DFT results

## Al₃B₅N₅P₃ (space group Cm, #8), 2D sheet, thickness of 2 layers
r2SCAN+D3(BJ) results
remark: doubtful: the cell may not be fully relaxed
computed electronic band gap: 0.85 eV

## TiTa₂VSi₈ (space group C2, #5), neutral Vac_Si center (next to 2 Si, 4 Ta and 2 V), simulation box of 36 atoms
DFT-r2SCAN results
mean outward NN displacement Δr around the defect: -0.083 angstrom
max. displacement of host atoms: 0.476 angstrom